## Cs2LaBiTe4 in P2/m, monoclinic
r²SCAN results
min. optical phonon freq. at Γ (imag. as negative): 29.24 cm-1
average high-frequency dielectric constant: 7.146
orientationally averaged refractive index in the long-wavelength limit: 2.673

## Ba2MgS3 in P-3m1, on the lattice of Sr2MgS3
r²SCAN results
min. optical phonon freq. at Γ (imag. as negative): 83.59 cm-1

## WAlO4 in Cmmm, +2.4% biaxial strain in the (010) plane
PBEsol results
min. optical phonon freq. at Γ (imag. as negative): 131.4 cm-1

## cubic perovskite BaFeO3
r²SCAN results
remark: doubtful
min. optical phonon freq. at Γ (imag. as negative): 49.43 cm-1

## TiO2 in Pmmn, orthorhombic
PBEsol results
min. optical phonon freq. at Γ (imag. as negative): 100.9 cm-1

## Co2NiSi3P6 in C2, monoclinic, +2.4% biaxial strain in (010), no Poisson relaxation
PBEsol results
min. optical phonon freq. at Γ (imag. as negative): 70.87 cm-1

## wurtzite InAs in P63mc
PET-MAD-S 1.6 (machine-learned potential) results
min. optical phonon freq. at Γ (imag. as negative): 49.21 cm-1

## Hf5Zn in P-62m, hexagonal
PET-OMAD-S (machine-learned potential) results
min. optical phonon freq. at Γ (imag. as negative): 77.72 cm-1